Calculated properties

RPBE at r2SCAN's lattice run on wurtzite ZnO, lithium-magnesium pair (Li_i–Mg_Zn), Cs-symmetric defect, net charge +1 finished: average Li–O bond length over 3 bonds to the defect Li = 1.949 Å, average Mg–O bond length over 4 bonds to the defect Mg = 1.962 Å